Computed values

Compound	Symmetry	Theory	Remark	d ln μ/d ln V of the magnetic moment μ	Bulk modulus [GPa]
PtAlO4	I41md	r2SCAN meta-GGA	-	0.14	243
Ti3AgN	Pm-3m	r2SCAN meta-GGA	-	3.89	173
Ta3Mn3N	I41md	r2SCAN meta-GGA	-	2.02	168
Sr2Cu3O2Se2	I4/mmm	r2SCAN meta-GGA	-	-2.05	73.0
Sr4In3Si	Pmm2	r2SCAN meta-GGA	-	0.29	32.4
Y3ZnN	Cmcm	r2SCAN meta-GGA	-	0.14	79.9
CaLa2Co4Ga2	C2/m	r2SCAN meta-GGA	-	1.12	72.1
Ba2MnPt3Sn4	P-4m2	r2SCAN meta-GGA	-	0.35	79.8
ZrMnPt6	P4/mmm	r2SCAN meta-GGA	-	0.38	231
Sr4Sb2N	I4/mmm	r2SCAN+rVV10	-	-4.14	43.2
SrLa3Fe4O12	Pm	r2SCAN+U	-	0.15	170
Nd3Co11B4	P6/mmm	r2SCAN meta-GGA	4f moments left out	1.63	165
Y7Fe2Se2	Imm2	r2SCAN meta-GGA	-	1.15	58.2
Hf4FeCo	I422	r2SCAN meta-GGA	-	6.87	128
Ta3V3Pt2	R32	r2SCAN meta-GGA	-	3.69	223
VNiPd6	P4/mmm	r2SCAN meta-GGA	-	1.48	181
CaFePN	P4/nmm	r2SCAN meta-GGA	-	1.01	138
GaCr2V2Se8	Imm2	r2SCAN meta-GGA	-	0.38	59.2
Hf2Fe	Fd-3m	r2SCAN meta-GGA	-	1.94	122
Fe5Rh2Pt	I4/mmm	r2SCAN meta-GGA	-	0.39	200
La5CuPb3	P63/mcm	r2SCAN meta-GGA	-	-0.23	46.4
V6MnIn	Pm-3	r2SCAN meta-GGA	-	2.22	156
CrNi	P4/mmm	r2SCAN meta-GGA	-	1.56	157
La2Al2Ge	Cmcm	r2SCAN meta-GGA	-	-0.12	66.7
LaTiTeO6	P312	r2SCAN meta-GGA	-	0.70	129
ScTi4Zn5	P4/mmm	r2SCAN meta-GGA	-	2.22	107
Co4Al3Si	P4/mmm	r2SCAN meta-GGA	-	1.56	203
CoNiPt6	P4/mmm	r2SCAN meta-GGA	-	1.25	246
CrFeB2	Amm2	r2SCAN meta-GGA	-	1.04	282
Ca2MnPd3Ge4	P-4m2	r2SCAN meta-GGA	-	0.56	89.6
nickel(II) hexacyanoplatinate(IV)	Fm-3m	r2SCAN meta-GGA	-	-0.31	62.7
Fe4NiRh3	I4/mmm	r2SCAN meta-GGA	-	0.29	205